First-principles data

| Compound | Symmetry | Theory | Remark | ΔH_mix relative to La2ScAlO6 (I4/m) and Bi2ScAlO6 (I4/m) [meV/atom] |
|---|---|---|---|---|
| La3BiSc2Al2O12 | P-4 | SevenNet-0 (machine-learned potential) | doubtful: the cell and its end members may not have kept one structure | 1.612 |